DFT results

Calculations on the (10-10) surface of Ta2ZrN3 (space group P-62m) (4.6 Å thick) with r²SCAN yield a work function of 4.83 eV.